Simulation summary

Formula & Symmetry & System & Method & Remark & Result \\
\hline
trigonal InGa3N3As & P3m1, No. 156 & - & GGA-PBEsol & - & formation enthalpy -0.1 eV/atom \\
AlB2-type CrB2 & P6/mmm & +1.5% shear strain between [1-100] and [11-20] & MACE-MPA-0 (machine-learned potential) & - & E_strained − E_unstrained 1.204 meV atom⁻¹; shear component of the stress tensor 3.405 GPa \\
rhombohedral Sb6GaP4As3 & R3m, No. 160 & at the lattice parameters of In6GaP4As3 & GGA-PBEsol & without LO-TO splitting & ω_max(Γ) 278 cm^-1 \\
orthorhombic TaNbRu3 & Cmcm, No. 63 & - & GGA-PBEsol & - & speed of sound (longitudinal, polycrystalline) 5.310 km s⁻¹; transverse sound velocity v_t of the polycrystalline aggregate 2.452 km s⁻¹; θ_D^el 331.0 K \\
AuNiSb2 & P-3m1 & - & r2SCAN meta-GGA & - & resistivity–mean free path product in the basal plane 10.67 10⁻¹⁶ Ω m²; ρλ along the c-axis 15.95 10⁻¹⁶ Ω m² \\
TiTaNbAl5 & P4/mmm & - & r2SCAN meta-GGA & - & formation enthalpy -0.4 eV/atom \\
tetragonal HfTaV2Ge2 & P4mm, No. 99 & - & GGA-PBEsol & - & N(E) within ~0.4 eV of E_F 0.480 states/eV per atom \\
MgZn2Se3 & I-4m2 & - & GLLB-SC & - & electron effective mass m* 0.16 m0 \\
cubic MgCu2Zn & Fm-3m, No. 225 & - & DFT-LDA & - & lowest Γ-point phonon frequency excluding acoustic modes (imaginary reported as negative) 130.0 cm^-1 \\
monoclinic Ta10NbV & C2/m, No. 12 & - & PET-OMat-S (machine-learned potential) & - & lowest Γ-point phonon frequency excluding acoustic modes (imaginary reported as negative) 73.12 cm^-1 \\
Ca2ZnY & P4mm & - & GGA-PBEsol & - & bulk elastic modulus 30 GPa \\
SnSi5 & I-4m2 & +3% uniaxial strain along [001], other dimensions held & HSE06 hybrid DFT & - & calculated electronic band gap 0.8 eV \\